## MgZr4Ag [P4/mmm]
r2SCAN results
ρ0 × λ (∥ c): 17.94 10⁻¹⁶ Ω m²

## Sc2GaAlN4 [P4mm]
LDA results
atomic volume: 9.9 Å^3/atom